orthorhombic CaTiO3 [Pnma], Zr substituting for Ti, 1 in 8 / PBEsol / substitutional energy: -0.33 eV
CaScSe2 [P4/nmm], (100) surface, 9.9 Å film / r2SCAN (remark: doubtful) / D(E) averaged from about 0.2 eV below to about 0.2 eV above E_F: 0.613 states/eV per atom
GeLi2Se4Zr [P2/m, No. 10], point defect P(Se) (next to 1 Ge, 3 Li and 2 Zr), site fraction 1/16 / SevenNet-l3i5 (machine-learned potential) / substitutional energy: 0.96 eV
Mo2NbSeTe7Ti [Pm, No. 6] / rev-vdW-DF2 / E_f: -0.40 eV per atom
chalcopyrite CuInS2 [I-42d, No. 122], point defect Hf(In), site fraction 1/8 / AM05 (remark: doubtful: it includes the strain energy of another functional's geometry) / substitutional energy: -0.81 eV
AlCo4CuNi6 [Imm2, No. 44] / PBEsol / net spin moment: 0.74 Bohr magnetons per atom
Ge4PdPt3Y2 [P-4m2, No. 115] / OFR2 / D(E) averaged from about 0.4 eV below to about 0.4 eV above E_F: 0.483 states/eV per atom
ordered In0.5GaAl0.5Se3(001) slab [C2/c, No. 15], 13.0 Å thick film / r2SCAN / IP: 6.14 eV
Ga12PdY4 [Im-3m, No. 229], point defect N(i)^{0}, 34-atom supercell, referenced to the pure elements / r2SCAN+D3(BJ)-ATM (remark: doubtful) / energy of formation: 0.60 eV
La2Pd3Zn6(10-10) slab [P-62m, No. 189], 13.2 Å thick film / HISS / computed E_g: 0.00 eV
CoHf3 [Cmcm, No. 63], point defect Rh(Co), x_Rh = 25% / r2SCAN+rVV10 / D(E) averaged from about 0.4 eV below to about 0.4 eV above E_F: 1.083 states/eV per atom
AlIrLu(10-10) slab [P-62m, No. 189], 6.0 Å thick film / TASK (remark: doubtful) / D(E) averaged from about 0.2 eV below to about 0.2 eV above E_F: 0.456 states/eV per atom